| Crystal | Space group | Case | Theory | Remark | Result |
|---|---|---|---|---|---|
| MgSn₂HgSe₄ | P2/m | - | MS-B86bl | - | DOS near EF (about ±0.2 eV) 0.219 states/eV per atom |
| MnCo₅Ga₂ | I4/mmm | (110) plane strained biaxially by +1% | GGA-PBEsol | - | DOS near EF (about ±0.2 eV) 0.801 states/eV per atom; electron spin polarization in an energy window around EF -36.52 %; maximum spin magnetic moment on a single atom 2.727 μ_B; E(ε) − E(0) 1.284 meV atom⁻¹; ⟨σ∥⟩ (tension positive) 1.989 GPa |
| In₄TeS₃ | C2/m | Cm site ordering, fraction of unlike pairs = 50% | r²SCAN | - | me* 0.37 m_0 |
| TiNbRh₆In₄ | Cmmm | - | r²SCAN | - | lattice parameter a 6.284 Å; unit-cell parameter b 20.17 Å; c-axis lattice parameter 3.077 Å; ρ 10.37 g/cm^3; mean nearest-neighbour distance 2.713 Å |
| SrMoPO₂ | P4/mmm | - | GGA-PBEsol | - | DOS near EF (about ±0.2 eV) 0.319 states/eV per atom |
| HfSiO4 | Cmmm | - | HSE06+BSE | - | Eb (lowest direct exciton) 0.492 eV; refractive index at 589 nm including excitonic effects 2.018 |
| SrCaCu₄O₆ | P2₁/m | - | PBEsol+DMFT | - | maximum dynamically screened moment of a d shell in the paramagnetic state 0.036 μ_B; maximum short-time (τ = 0) d-shell moment 0.865 μ_B |
| Zr₄MoN₅ | R3̄m | - | r²SCAN | - | mean atomic volume 11.7 Å³ per atom |
| MoTaS4 | Pmmn | - | LDA | - | computed electronic band gap 0.00 eV |
| Ba₃Cu₄Sb₄ | C2/m | 2 GPa | r²SCAN | - | DOS near EF (about ±0.4 eV) 0.211 states/eV per atom |
| LiIn5S4Se4 | P-42m | +2% uniaxial strain along [110] | evGW0@r²SCAN | - | computed direct gap Eg,dir 2.309 eV |
| Hf₂P₃ | Cmcm | - | r²SCAN | - | formation energy per atom -0.92 eV/atom |
| Cu₅Si (pentacopper silicide) | C2/m | - | vdW-DF2 | - | computed electronic band gap 0.00 eV |
| ZrTa₃C₄ | C2/m | -0.8% [100] uniaxial strain | GGA-PBEsol | - | mean atomic volume 11.3 Å³ per atom |
| Y₂NBi | P4/nmm | strained +4.5% in shear between [100] and [001] | HSE | - | computed electronic band gap 0.00 eV |
| ThS2 | P4/nmm | - | WC | - | computed electronic band gap 0.33 eV |
| MgMn₂O₈ | P3̄m1 | - | HSE06+D3(BJ) | - | me* 2.84 m_0 |
| carbon dioxide-III | - | (010) biaxial strain, ε∥ = +2.25%, ε⊥ = 0 | PET-MAD-S 1.6+D3(BJ) (machine-learned potential) | - | E(ε) − E(0) 0.985 meV atom⁻¹; ⟨σ∥⟩ (tension positive) 0.446 GPa |
| LiTiPb₂O₆ | R3 | -1.5% [11̄00] uniaxial strain | HSE | - | computed electronic band gap 0.00 eV |
| BaZrN₂ | R3̄m | - | r²SCAN | - | ρ 6.691 g/cm^3; mean nearest-neighbour distance 2.418 Å; lattice parameter a 3.415 Å; c-axis lattice parameter 18.91 Å; ⟨d⟩ from the Ba site to its 6 NNs 2.797 Å |
| In₂O₂ClBr | Pmm2 | fixed Tl₂O₂ClBr cell | rev-vdW-DF2 | doubtful | directional harmonic mean hole mass ⟨1/mh*⟩⁻¹ 2.259 m_0 |
| TlCu₃Se₂ | C2/m | - | HISS | - | computed direct gap Eg,dir 1.170 eV |
| HfSi₆C₇ | Imm2 | - | TASK | - | computed electronic band gap 1.37 eV |
| Ti | P6/mmm | - | LDA | - | DOS near EF (about ±0.2 eV) 1.014 states/eV per atom; average band velocity magnitude at EF 2.392 10⁵ m/s |